Calculations on CrCo2PdN (space group No. 123) (+0.8% uniaxial deformation along [001]) with r²SCAN yield a spectral reflectance at 589 nm of 52.15 %, a n at 589 nm of 2.974, an extinction coefficient at 589 nm of 3.011, a n at 193 nm of 1.437 and an extinction coefficient at 193 nm of 1.772.

With r²SCAN, we obtain for MgTiCdGa (space group No. 47) (-0.5% (010) biaxial strain) a spectral reflectance at 589 nm of 48.33 %, a n at 589 nm of 3.292, an extinction coefficient at 589 nm of 2.657, a n at 193 nm of 0.739 and an extinction coefficient at 193 nm of 2.557.

With r²SCAN, we obtain for Ag3GeF7 (space group R3m) a spectral reflectance at 589 nm of 8.795 %, a n at 589 nm of 1.836, an extinction coefficient at 589 nm of 0.097, a n at 193 nm of 1.687 and an extinction coefficient at 193 nm of 0.256.

With PBEsol, we obtain for Ca2Au10AlGa (space group No. 115) a spectral reflectance at 589 nm of 60.01 %, a n at 589 nm of 2.341, an extinction coefficient at 589 nm of 3.501 and an extinction coefficient at 193 nm of 1.659.

Calculations on AgAuIn2Te4 (space group No. 121) with PBEsol yield a spectral reflectance at 589 nm of 32.49 %, a n at 589 nm of 3.264, an extinction coefficient at 589 nm of 1.076, a n at 193 nm of 1.103 and an extinction coefficient at 193 nm of 1.988.

Calculations on Ca2IrAlO6 (space group C2/m) with r²SCAN yield a spectral reflectance at 589 nm of 23.62 %, a n at 589 nm of 2.170, an extinction coefficient at 589 nm of 1.147, a n at 193 nm of 1.768 and an extinction coefficient at 193 nm of 0.846.

Calculations on TaTi3C2Ge2 (space group No. 25) (+0.8% uniaxial deformation along [001]) with PBEsol yield a spectral reflectance at 589 nm of 49.16 %, a n at 589 nm of 3.809, an extinction coefficient at 589 nm of 2.616, a n at 193 nm of 1.565 and an extinction coefficient at 193 nm of 2.534.

Calculations on NaLiRaSnSe4 (space group I-4) (-2.4% biaxial strain in the (001) plane) with HSE06+BSE yield a spectral reflectance at 589 nm of 19.52 % and a n at 589 nm of 2.583.

Calculations on Sb2S2Se (space group No. 71) with mBJ yield a spectral reflectance at 589 nm of 53.21 %, a n at 589 nm of 4.973, an extinction coefficient at 589 nm of 2.614, a n at 193 nm of 1.071 and an extinction coefficient at 193 nm of 1.388.

Calculations on KBiN2 (space group No. 227) with r²SCAN yield a spectral reflectance at 589 nm of 15.79 %, a n at 589 nm of 1.373, an extinction coefficient at 589 nm of 0.944, a n at 193 nm of 1.439 and an extinction coefficient at 193 nm of 1.209.

With BEEF-vdW, we obtain for TaNi6Cd (space group No. 123) a spectral reflectance at 589 nm of 62.75 %, a n at 589 nm of 3.073, an extinction coefficient at 589 nm of 4.051, a n at 193 nm of 1.277 and an extinction coefficient at 193 nm of 1.850.

Calculations on TiRu2Ni3Al4 (space group No. 99) with MVS yield a spectral reflectance at 589 nm of 46.56 %, a n at 589 nm of 3.028, an extinction coefficient at 589 nm of 2.538, a n at 193 nm of 1.624 and an extinction coefficient at 193 nm of 2.039.

With r²SCAN, we obtain for Ti3Co2NiSi3 (space group Amm2) a spectral reflectance at 589 nm of 54.73 %, a n at 589 nm of 3.667, an extinction coefficient at 589 nm of 3.259, a n at 193 nm of 2.123 and an extinction coefficient at 193 nm of 1.933.

Calculations on BaSr3O8 (space group No. 25) (shear strain of +3.38% between the [001] and [100] directions) with DD-r2SCANH yield a spectral reflectance at 589 nm of 4.965 %, a n at 589 nm of 1.573, an extinction coefficient at 589 nm of 0.000, a n at 193 nm of 1.755 and an extinction coefficient at 193 nm of 0.006.

Calculations on Nb3MoRu2 (space group No. 123) (-1.5% uniaxial deformation along [001]) with r²SCAN yield a spectral reflectance at 589 nm of 64.17 %, a n at 589 nm of 4.438, an extinction coefficient at 589 nm of 4.469, a n at 193 nm of 1.009 and an extinction coefficient at 193 nm of 3.157.

With MS0, we obtain for Ta2SnS2Se4 (space group P3m1) a spectral reflectance at 589 nm of 25.40 %, a n at 589 nm of 3.001, an extinction coefficient at 589 nm of 0.290, a n at 193 nm of 2.189 and an extinction coefficient at 193 nm of 2.195.